Calculated properties

Q: What does RPBE//rev-vdW-DF2 give for HCOO on Mo(110) with 5.3 preadsorbed I atoms per nm² (slab area 1.12 × 10⁻¹⁴ cm² per cell) (remark: the same calculation in rev-vdW-DF2 missed its lab check on clean surfaces)?
A: The ΔE_form with H2O, CH4 and H2 gases as the energy reference is 1.80 eV and the coverage-induced change in adsorption energy from the clean surface (positive if weaker) is 0.81 eV.

Task: estimate the HSE06 on r²SCAN geometries result for an O atom (bonded to 2 In and 2 Zn; 3.95 Å from the defect) at an O vacancy (charge 0; the missing O was bonded to 3 In and 1 Zn; nearest metals In at 1.2 Å, In at 2.2 Å, In at 2.4 Å, Zn at 2.6 Å and In at 3.6 Å) in a-InZnO (In:Zn = 2:1) (remark: such values missed their lab check; a learned potential made the glass; it may ionize in a larger cell).
Answer: C_Q(¹⁷O) 3.47 MHz

Q: What does HSE06 give for a defect pair of Cd replacing Ga and As replacing N in wurtzite GaN (P6_3mc) (charge 0, spin 1/2, about Cs symmetry, nucleus: Ga with 4 N at 1.91 to 1.97 Å, 3.31 Å from the atom with the most spin) (remark: the isotropic part lacks core polarization)?
A: The ⁶⁹Ga principal hyperfine coupling constant (smallest in magnitude) is -10.1 MHz, the ⁶⁹Ga principal hyperfine coupling constant (second largest in magnitude) is -10.9 MHz and the gallium-69 hyperfine parameter along the principal axis of strongest coupling is -11.1 MHz.

Task: estimate the PBEsol + harmonic transition-state theory on rescaled r²SCAN geometries and vibrations result for I interstitial migration in TaN (P-62m) (I on the N site with that atom kicked out in the ground state, along the fastest diffusion direction, [001], HI and H2 at 1 bar each, assuming a dilute solution and no compound formation) (remark: not checked against measurements; the small cell strains the interstitial, raising its energy; the small cell strains the saddle, raising its energy; one saddle of the network is mostly a move of host atoms, with an assumed prefactor; a lower path may have been missed).
Answer: log10 P (permeability in atoms/m/s, T = 100 °C) -197.5, log10 P (permeability in atoms/m/s, T = 400 °C) -102.3 and log10 P (permeability in atoms/m/s, T = 800 °C) -58.1

Task: estimate the PBE0-D3(BJ)/SMD//B3LYP-D4 result for the reaction H2O2 + SnF3(OSi(OH)3) → SnF3(OOH) + Si(OH)4 in aqueous solution (1 M undissociated species in pure water, implicit solvent only) (remark: checked against only a few measurements).
Answer: reaction free energy at 25 °C 18.2 kJ/mol

Q: What does ωB97M-V//ωB97X-D3(BJ) give for gaseous W(CO)4(NMe3) (name: tetracarbonyl(trimethylamine)tungsten) (remark: not checked against measurements)?
A: The ionization energy without geometry relaxation is 7.12 eV, the electron affinity at the fixed neutral geometry is 0.78 eV, the electron affinity E(optimized neutral) − E(optimized anion) is 1.14 eV and the anion vertical detachment energy is 1.57 eV.

Task: estimate the PBEsol on HSE06 geometries result for an O vacancy (charge 0; 2.7 Å into the amorphous Hf0.5Zr0.5O2 from the interface; nearest its centre are Zr at 1.9 Å, O at 2.0 Å and Hf at 2.0 Å) in a stack of non-crystalline Hf0.5Zr0.5O2 layer over a non-crystalline SiO2 underlayer (remark: atoms' shifts narrowly missed their lab check; one small model of the interface).
Answer: initial-state Hf 4f XPS shift produced by the defect at a single atomic site 3.2 Å from its center -0.13 eV, initial-state Hf 4f XPS shift produced by the defect at a single atomic site 3.5 Å from its center -0.06 eV, initial-state Zr 3d XPS shift produced by the defect at a single atomic site 3.6 Å from its center 0.05 eV and initial-state O 1s XPS shift produced by the defect at a single atomic site 3.6 Å from its center -0.19 eV

Task: estimate the LDA result for HfO2:Ba (Pca2₁, 6.25% cation-site substitution, 3.12% of O sites vacant for charge balance) (uniform cation-plane-crossing switching path through Pbcm (oxygen crosses), (111) film, ε_biax = -2%, one quasirandom Hf30Ba2O62 cell) (remark: not checked against measurements).
Answer: ferroelectric switching energy barrier 119.4 meV per formula unit, end-point energy difference of the switching path (final minus initial) at fixed dopant arrangement -5.5 meV per formula unit and spontaneous polarisation along c, taken as half the switched charge 58.3 μC/cm²

Q: What does HSE06 give for Ca on Al's site next to interstitial H in wurtzite AlN (P63mc) (net spin 1 μB at charge +1 and 0 μB at charge 0) (remark: such values missed their lab check)?
A: The E(q = +1, R_eq of q = 0) − E(q = +1, R_eq of q = +1) is 0.68 eV, the Huang–Rhys factor S for relaxation in charge state +1 from the geometry of charge state 0 is 12, the effective phonon energy at charge +1, +1/0 configuration coordinate is 47 meV, the E(q = 0, R_eq of q = +1) − E(q = 0, R_eq of q = 0) is 0.84 eV, the Huang–Rhys factor S for relaxation in charge state 0 from the geometry of charge state +1 is 14 and the effective phonon energy at charge 0, +1/0 configuration coordinate is 51 meV.

Task: estimate the r²SCAN on HSE06 geometries result for a defect pair of a H interstitial defect and Nb replacing Hf in m-HfO2 (charge +1, spin 1/2, about C1 symmetry, nucleus: Nb with 7 O at 2.05 to 2.20 Å and 1 H at 2.33 Å, part of the defect and with the most spin) (remark: transition-metal guests' couplings missed their lab check; the orbital term is left out, and may be large; in a test radical the isotropic part was over 25% off the all-electron value).
Answer: anisotropic hyperfine constant b of ⁹³Nb (A∥ = a + 2b) -91.4 MHz

Q: What does DD-PBE0 give for interstitial oxygen in amorphous indium gallium zinc oxide (In:Ga:Zn = 3:1:1) (at a site where it rests at charge 0 as a peroxide ion, with O bonded to Zn at 2.00 Å, In at 2.19 Å, In at 2.21 Å, and O bonded to In at 2.33 Å, In at 2.42 Å, Zn at 2.50 Å, In at 2.55 Å) (remark: a learned potential made the glass; not checked against measurements, and a related check on crystals missed; a single hole may be bound too weakly; one site in one model; includes a lasting rearrangement of the glass)?
A: The double acceptor level (2-/-) below E_c is 1.20 eV and the double acceptor level (2-/-) above E_v is 1.70 eV.

Q: What does GGA-PBEsol give for amorphous solid Co20Si80 (melt-quenched, spin-polarised run started ferromagnetic) (remark: not fully relaxed; a learned potential made the glass)?
A: The average absolute atomic magnetic moment is 0.00 μ_B and the largest local magnetic moment magnitude is 0.00 μ_B.

Q: What does ωB97M-V/SMD//B3LYP-D4 with no outer waters give for the aqueous conversion of [Pb(SO4)(OH)(H2O)]⁻ (distorted trigonal pyramidal, singlet, ligand bound by 1 sulfuryl O) to [Pb(SO4)(OH)]⁻ (trigonal pyramidal, singlet, ligand bound by 2 sulfuryl O) (balanced by liquid water; ligand, in any protonation state: sulfate) (remark: not checked against measurements)?
A: The Gibbs energy change under standard-state conditions at 25 °C is -5.4 kJ/mol.

Q: What does DD-PBE0 give for H_i defect in amorphous In-Si oxide, cation ratio In:Si = 5:1 (remark: a learned potential made the glass; not checked against measurements; only 6 of 18 sites gave a value; in r2SCAN it would probably ionise first at some sites; a larger cell would probably lower r2SCAN's barrier at some sites)?
A: The inter-site standard deviation of the lowest single-step barrier, metal-bound H to hydroxyl, charge -1 is 0.43 eV.

Task: estimate the r²SCAN result for Ru2Al3 (I4/mmm) (Os2Al3-type crystal, [100] shear loading on (010), cell otherwise free to relax).
Answer: volumetric strain at a shear strain of 1.4% 0.0 %, volumetric strain at a shear strain of 3.5% 0.1 %, volumetric strain at a shear strain of 7% 0.4 %, volumetric strain at a shear strain of 10.5% 1.0 %, volumetric strain at a shear strain of 14% 1.7 % and volumetric strain at a shear strain of 17.5% 2.7 %

Task: estimate the optB88-vdW//rev-vdW-DF2 result for the reaction Al(CH3CH(CH2)CH3)2(acac)* → Al(CH3CH(CH2)CH3)(acac)* + CH3CH(CH2)CH3* on Al/Cu-terminated η2-CuAl(001) (axes b < c < a) (acac: acetylacetonate) (remark: this method puts whole depositions too far uphill).
Answer: reaction energy with each species adsorbed separately -0.62 eV

Task: estimate the LDA result for perovskite CaTiO3 with 1 Ca replaced by Sr and 1 Ti by Zr in a supercell of 8 formula units (SG P1, 1 SQS cell, unstressed, pc axes a ≤ b ≤ c) (remark: the same calculation in r2SCAN+rVV10 missed its lab check; the perovskite cell's tilts and polarity may come from its cation order; the cell is polar, so this may be a frozen ferroelectric's response).
Answer: soft-mode frequency ω_s in the a direction 56 cm^-1, b-axis soft-mode frequency 66 cm^-1, soft-mode frequency along the c axis 111 cm^-1, a-axis soft-mode contribution normalized to the a-axis ionic dielectric constant 0.38, relative weight of the soft mode in the phonon part of the permittivity (E ∥ b) 0.52 and soft-mode fraction of the ionic dielectric constant along c 0.13

Task: estimate the RPBE//r²SCAN+rVV10 result for the etch step (*O)2SiF2 + F(g) → (*O)SiF3 + *O• (F• breaking the Si-O back bond, from the Si side) on amorphous SiO2 with 4.1 F/nm² (one Si at the site coordinated before the step to F at 1.56 and 1.58 Å and O at 1.60 and 1.61 Å, 1.45 nm² simulation cell) (remark: r2SCAN+rVV10 missed its lab check on barriers; one patch of a glass that a learned potential made; one site of one small amorphous model; semilocal DFT tends to lower or remove radicals' barriers; the surface is metastable, as it has a lower form).
Answer: ΔE‡ from an intermediate 0.19 eV, E_TS relative to the separated reactants -0.21 eV, reverse reaction barrier with an intermediate as the initial state 0.29 eV and overall activation energy, taken as the largest climb from any state to a later one 0.19 eV

Q: What does r²SCAN+rVV10 give for a shorted FeCAP made of (001)-oriented Pca21 HfO2 and (111)-oriented, titanium-terminated TiN electrodes (8 cation planes thick, rock-salt TiN strained to fit the film, abrupt single-domain model, polarization counted from cubic fluorite, with 1/2 O removed for each outermost cation at its top interface, at the top electrode) (remark: this method missed its lab check; includes any change in the interface's bonding)?
A: The λ_eff is 0.079 angstrom.

Task: estimate the r²SCAN on HSE06 geometries result for a defect pair of N replacing O and N replacing O in cassiterite (SnO2) (charge +2, spin 1, about C1 symmetry, nucleus: N with 1 N at 1.28 Å and 2 Sn at 2.12 to 2.34 Å, part of the defect and with the most spin) (remark: in a test radical the isotropic part was over 25% off the all-electron value).
Answer: a_iso(¹⁴N) 28.7 MHz and axial part b of the ¹⁴N hyperfine interaction (A∥ = a_iso + 2b) -12.0 MHz

Q: What does HSE06 give for O_i near the SiO2/4H-SiC(11-20) interface (interface 2, 0.4 Å into a-SiO2, charge 0: bonded to 1 C + 2 Si, charge -2: bonded to 2 Si) (remark: one site in one model; its rebonding leaves an atom further out short of a bond; its depth differs with its charge)?
A: The net spin moment, q = -1 is 1 μ_B, the distance from the O atom to its nearest bonded neighbor, Si, in the -1 charge state is 1.621 angstrom, the Q(O) from IAO analysis, charge state -1 is -0.94 e and the Hirshfeld spin moment of the C atom carrying the most spin, charge state -1 is 0.56 μ_B.

Task: estimate the HSE06 result for interstitial Cl in Ga3AlP4 (P-43m) (an ordered alloy).
Answer: nearest-neighbor Cl-P distance (charge state +1) 2.09 angstrom and nearest-neighbor Cl-Al distance (charge state -1) 2.24 angstrom

Q: What does r²SCAN give for m-phase HfO2 (P21/c) containing aluminum at 12.5% and molybdenum at 6.25% of all cations (fully relaxed, single Hf26Al4Mo2O64 SQS) (remark: not checked against measurements)?
A: The mean optical dielectric constant is 4.62.

Q: What does harmonic transition-state theory on RPBE//rev-vdW-DF2 give for the reaction ScCp2Cl* → ScCpCl* + (Cp)* on Al/Sc-terminated Al3Sc(111) precovered with 2.5 (Cp) per nm² (2.03 nm² cell) (remark: an adsorbed state may be short-lived; the path may rise further; a lower path may have been missed; only an estimate, as no saddle converged; may be too fast, as any rise to the separated fragments isn't counted; DFT didn't follow the whole path)?
A: The log₁₀ of the forward rate constant k_f (s⁻¹) at 200 °C is -6.8, the log₁₀ of the forward rate constant k_f (s⁻¹) at 300 °C is -3.3 and the log₁₀ of the forward rate constant k_f (s⁻¹) at 400 °C is -0.9.

Task: estimate the HSE06 result for a Si interstitial defect in m-ZrO2 (chemical potentials referenced to the elemental phases) (remark: a lower state may be missing; not checked against measurements).
Answer: formation energy for E_F in the middle of the band gap -0.45 eV

Task: estimate the r²SCAN+rVV10//rev-vdW-DF2 result for the reaction H2O* → OH* + H* on Ru(10-15) precovered with 1.2 chd per nm² (1.69 nm² cell, chd: 1,3-cyclohexadiene) (remark: not checked against measurements).
Answer: reaction energy with each species adsorbed separately -0.94 eV

Q: What does HISS give for the arsenic dangling bond with two Ga and one In back-bond neighbors near the interface between Al2O3 and In0.5Ga0.5As(110) (1.0 Å into the In0.5Ga0.5As from interface 1, the upper (110) face of In0.5Ga0.5As against Al2O3, total charge 0, reaction: among the atoms of As• + HCl, a step that breaks As-Ga, Al-O, Al-O, Al-O, Al-Cl and O-H and forms As-Cl, Ga-O, Al-O, Al-H, O-Al, Al-O and Al-H) (remark: one path at one site in one model; a more direct path may be much lower; may include a change elsewhere in the stack; not checked against measurements)?
A: The energy at the top of the minimum-energy path relative to the unreacted neutral dangling bond and isolated HCl is 2.03 eV.

Task: estimate the LAK on r²SCAN geometries result for molybdenum-doped Zn2SnO4 (P4122) (Mo on 6.25% of Sn sites, 7.7 × 10²⁰ Mo atoms per cm³) (periodic neutral impurities, r2SCAN lattice of the undoped host, spin-orbit coupling neglected) (remark: not checked against measurements).
Answer: computed majority-spin in-gap impurity band centroid above the valence band edge 1.65 eV, computed E_min − E_VBM for the majority-spin impurity band in the gap 1.56 eV, computed energy from the top of the valence band to the top of the majority-spin impurity band within the bandgap 1.74 eV, proportion of majority-spin in-gap impurity band states occupied by electrons 100 %, dopant (Mo) contribution to the spin-majority defect band in the gap 72 % and contribution of the atoms neighboring Mo to the majority-spin in-gap impurity band 17 %

Q: What does r²SCAN give for interstitial H (charge -1) in amorphous oxide with a metal composition of In:Ga:Zn = 1:3:6 (remark: not checked against measurements; a learned potential made the glass; without the cell's charged background, about 0.2 eV higher per unit of positive charge; with the core hole its sign may differ; some sites include a lasting rearrangement of the glass; most sites probably have a lower form)?
A: The O 1s core-level shift ΔE_B in the initial-state approximation, averaged over all O within 4 Å of the defect and referenced to those atoms without the defect (mean value for 32 sites) is -0.11 eV, the defect-induced change in the average initial-state 1s binding energy of the same oxygen atoms within 4 Å of the defect (minimum across 32 sites) is -0.28 eV and the maximum over 32 defect sites of the mean initial-state O 1s core-level binding-energy shift of O atoms within 4 Å of the defect, relative to the same atoms without the defect is 0.13 eV.

Q: What does PBEsol on rescaled r²SCAN geometries give for a pair of substitutional ruthenium (replacing copper) and interstitial nitrogen atoms in CuAl2 (I4/mcm) (θ phase, 96-atom host supercell) (remark: not checked against measurements)?
A: The E_b of the most stable configuration found (E_b > 0 for attraction) is 0.093 eV.

Q: What does rev-vdW-DF2 give for dissociation of adsorbed RuF5 into RuF4* and F* on the Ru/Si-terminated (110) surface of CsCl-type RuSi at an extra Si precoverage of 14.4 nm⁻² (slab area 0.97 × 10⁻¹⁴ cm² per cell) (remark: this method missed its lab check on clean surfaces' barriers; no saddle was found on the path; the clean surface's value is doubtful; further bonds break past the saddle)?
A: The adsorbate-induced change in the proposed pathway's maximum energy with respect to the clean surface (gas reference) is -1.68 eV.

Task: estimate the r²SCAN result for a freestanding [2-1-10]-oriented nanowire, 1.07 nm in diameter, of TaSi2 (P6_222) (periodic Ta10Si20 cell of 30 atoms, current parallel to the wire, at 300 K) (remark: not checked against measurements; partly reconstructed from the ideal cut; magnetic here, unlike the bulk, perhaps spuriously; functionals differ widely on its moments).
Answer: ballistic conductance G_b 2.98 G₀, ballistic conductance per unit cross-sectional area 0.255 ×10¹⁵ S/m², ratio of ballistic conductance per cross-sectional area to that of the bulk 0.685, conductivity relative to bulk at the same constant relaxation time 0.334 and relative contribution of the majority spin channel to the total ballistic conductance 49 %